First-principles data

| Formula | System | Theory | Remark | Result |
|---|---|---|---|---|
| amorphous multicomponent oxide with In, Ga and Zn cations in a mole ratio of 1:4:1 | O atom (bonded to 1 In, 1 Ga and 1 Zn; 3.63 Å from the defect) at an O vacancy holding one H (charge +1; as H on metal; the missing O was bonded to 1 In, 1 Ga and 2 Zn; nearest metals Zn at 1.9 Å, Zn at 1.9 Å, In at 2.2 Å, Ga at 2.5 Å and Ga at 3.6 Å) | HSE06 on r2SCAN geometries | such values missed their lab check; a learned potential made the glass | ¹⁷O quadrupole coupling constant (C_Q) 5.74 MHz |
| amorphous In-Ga-Zn oxide (In:Ga:Zn = 2:3:1) | O atom (bonded to 2 Ga and 1 Zn; 3.32 Å from the defect) at an O vacancy holding one H (charge +1; as H on metal; the missing O was bonded to 1 In, 2 Ga and 1 Zn; nearest metals Ga at 1.8 Å, Zn at 2.2 Å, In at 2.4 Å, Ga at 3.1 Å and Zn at 3.5 Å) | HSE06 on r2SCAN geometries | such values missed their lab check; a learned potential made the glass; includes a lasting rearrangement of the glass | ¹⁷O quadrupole coupling constant (C_Q) 6.26 MHz |
| amorphous multicomponent oxide with In, Ga and Zn cations in a mole ratio of 1:3:6 | O atom (bonded to 2 Ga and 1 Zn; 2.98 Å from the defect) at an O vacancy holding one H (charge -1; as H on metal; the missing O was bonded to 1 Ga and 3 Zn; nearest metals Zn at 1.5 Å, Ga at 1.7 Å, Zn at 2.0 Å, Zn at 2.3 Å and Ga at 3.5 Å) | r²SCAN | such values missed their lab check; a learned potential made the glass; metals trap two of the electrons, and in HSE06 such forms are almost never as stable as charge +1; the sign means little, as η is near 1 | ¹⁷O quadrupole coupling constant (C_Q) 4.53 MHz; EFG asymmetry parameter η 0.93 |
| amorphous In-Ga-Zn oxide (In:Ga:Zn = 5:1:3) | O atom (bonded to 2 In and 1 Zn; 2.89 Å from the defect) at an O vacancy holding one H (charge +1; as H on metal; the missing O was bonded to 3 In and 1 Zn; nearest metals Zn at 1.9 Å, In at 2.1 Å, In at 2.2 Å, In at 2.8 Å and Zn at 3.0 Å) | HSE06 on r2SCAN geometries | such values missed their lab check; a learned potential made the glass | ¹⁷O quadrupole coupling constant (C_Q) 5.02 MHz |
| amorphous oxide of In and Ga in the atomic ratio 1:5 | O atom (bonded to 1 In and 3 Ga; to 1 In and 2 Ga without the defect; 3.66 Å from the defect) at an O vacancy holding one H (charge +1; as H on metal; the missing O was bonded to 4 Ga; nearest metals Ga at 1.9 Å, Ga at 2.2 Å, Ga at 2.3 Å, Ga at 2.5 Å and Ga at 3.3 Å) | LAK on r2SCAN geometries | such values missed their lab check; a learned potential made the glass; the sign means little, as η is near 1 | ¹⁷O quadrupole coupling constant (C_Q) -1.50 MHz |
| amorphous multicomponent oxide with In, Ga and Zn cations in a mole ratio of 10:1:1 | O atom (bonded to 2 In and 1 Ga at 1.84 to 2.17 Å), defect-free, quenched sample 7 | LAK on r2SCAN geometries | such values missed their lab check; a learned potential made the glass | ¹⁷O quadrupole coupling constant (C_Q) 4.82 MHz |
| amorphous In-Ga oxide (In:Ga = 3:1) | O atom (bonded to 3 In and 1 Ga; 3.35 Å from the defect) at an O vacancy (charge +2; the missing O was bonded to 2 In and 1 Ga; nearest metals In at 2.3 Å, Ga at 2.3 Å, In at 2.4 Å, Ga at 3.2 Å and In at 3.4 Å) | r²SCAN | such values missed their lab check; a learned potential made the glass; includes a lasting rearrangement of the glass | ¹⁷O quadrupole coupling constant (C_Q) -2.90 MHz; EFG asymmetry parameter η 0.75 |
| amorphous oxide of In and Zn in the atomic ratio 2:1 | O atom (bonded to 2 In and 2 Zn; 3.44 Å from the defect) at an O vacancy holding one H (charge +1; as H on metal; the missing O was bonded to 3 In; nearest metals In at 2.1 Å, In at 2.2 Å, In at 2.5 Å, Zn at 3.1 Å and Zn at 3.1 Å) | HSE06 on r2SCAN geometries | such values missed their lab check; a learned potential made the glass; the sign means little, as η is near 1 | ¹⁷O quadrupole coupling constant (C_Q) 1.98 MHz |
| amorphous oxide of Ga and Zn in the atomic ratio 1:2 | O atom (bonded to 4 Zn; 2.98 Å from the defect) at an O vacancy with one H 2.4 Å away (charge -1; as H on metal; the missing O was bonded to 1 Ga and 3 Zn; the metals nearest to the vacant site are Zn at 1.6 Å, Ga at 1.8 Å, Zn at 2.0 Å, Zn at 2.5 Å and Zn at 3.5 Å) | LAK on r2SCAN geometries | such values missed their lab check; a learned potential made the glass; metals trap two of the electrons, and in HSE06 such forms are almost never as stable as charge +1 | ¹⁷O quadrupole coupling constant (C_Q) -1.37 MHz |
| amorphous multicomponent oxide with In, Ga and Zn cations in a mole ratio of 3:1:1 | O atom (bonded to 4 In; 3.57 Å from the defect) at an O vacancy (charge 0; the missing O was bonded to 4 In; nearest metals In at 1.9 Å, In at 2.3 Å, In at 2.6 Å, In at 2.6 Å and In at 2.8 Å) | r²SCAN | such values missed their lab check; a learned potential made the glass; it may ionize in a larger cell | ¹⁷O quadrupole coupling constant (C_Q) -1.60 MHz; EFG asymmetry parameter η 0.55 |
| amorphous oxide of In and Ga in the atomic ratio 2:1 | O atom (bonded to 3 In; 2.75 Å from the defect) at an O vacancy (charge +2; the missing O was bonded to 2 In and 2 Ga; nearest metals In at 2.1 Å, Ga at 2.2 Å, In at 2.2 Å, Ga at 2.5 Å and Ga at 3.7 Å) | HSE06 on r2SCAN geometries | such values missed their lab check; a learned potential made the glass | ¹⁷O quadrupole coupling constant (C_Q) 4.87 MHz |
| amorphous InGaZnO4 | O atom (bonded to 3 Ga; 3.97 Å from the defect) at an O vacancy (charge +2; the missing O was bonded to 1 In and 2 Zn; nearest metals Zn at 2.0 Å, In at 2.2 Å, Zn at 2.4 Å, Ga at 2.7 Å and Ga at 2.7 Å) | HSE06 on r2SCAN geometries | such values missed their lab check; a learned potential made the glass | ¹⁷O quadrupole coupling constant (C_Q) 5.23 MHz |
| amorphous oxide of In and Zn in the atomic ratio 1:2 | O atom (bonded to 1 In and 3 Zn; 2.67 Å from the defect) at an O vacancy (charge +2; the missing O was bonded to 2 In and 1 Zn; nearest metals In at 2.1 Å, Zn at 2.2 Å, In at 2.3 Å, Zn at 2.6 Å and Zn at 3.2 Å) | LAK on r2SCAN geometries | such values missed their lab check; a learned potential made the glass | ¹⁷O quadrupole coupling constant (C_Q) -2.51 MHz |
| amorphous oxide of Ga and Zn in the atomic ratio 1:5 | O atom (bonded to 2 Ga and 2 Zn at 1.86 to 2.30 Å), defect-free, quenched sample 7 | r2SCAN with semicore states | such values missed their lab check; a learned potential made the glass | ¹⁷O quadrupole coupling constant (C_Q) -3.51 MHz |
| amorphous oxide of In and Ga in the atomic ratio 1:2 | O atom (bonded to 2 In and 1 Ga; 3.74 Å from the defect) at an O vacancy holding two H (charge +2; as one H on metal and a hydroxyl; the missing O was bonded to 2 In and 1 Ga; nearest metals Ga at 1.9 Å, In at 2.3 Å, In at 2.4 Å, In at 3.4 Å and Ga at 3.5 Å) | r²SCAN | such values missed their lab check; a learned potential made the glass; includes a lasting rearrangement of the glass | ¹⁷O quadrupole coupling constant (C_Q) 4.92 MHz; EFG asymmetry parameter η 0.21 |
| amorphous oxide of Ga and Zn in the atomic ratio 1:1 | O atom (bonded to 2 Ga and 1 Zn; 2.84 Å from the defect) at an O vacancy (charge 0; the missing O was bonded to 2 Ga and 1 Zn; nearest metals Ga at 1.5 Å, Ga at 1.7 Å, Zn at 2.5 Å, Ga at 3.5 Å and Ga at 3.8 Å) | LAK on r2SCAN geometries | such values missed their lab check; a learned potential made the glass | ¹⁷O quadrupole coupling constant (C_Q) 4.77 MHz |